First-principles data

harmonic transition-state theory on rev-vdW-DF2 gives the elementary step *(CH₃)₂NNH₂ → *CH₃N(CH₂)NH₂ + *H on Ir(111) in the presence of 1.9 adsorbed MeCp per nm² (supercell area of 1.61 nm²) (remark: this method missed its lab check on clean surfaces' barriers; any barrier to entering the layer is left out; may be too fast, as any rise to the separated fragments isn't counted) a log10 of the reaction probability per collision from the gas (300 °C, if the layer doesn't block it) of -0.3.